Simulation summary

dissociative electron attachment to gas-phase C2Cl4 yielding CCl2CCl⁻ + Cl, parent molecule: tetrachloroethylene by PBE0-D3(BJ)//ωB97X-D3(BJ) (remark: not checked against measurements) => 0 K thermochemical threshold energy 1.36 eV
gas-phase negative ion formation via e⁻ + HfCl3I → HfCl3 + I⁻ by PBE0-D3(BJ)//ωB97X-D3(BJ) (remark: not checked against measurements) => 0 K thermochemical threshold energy 0.73 eV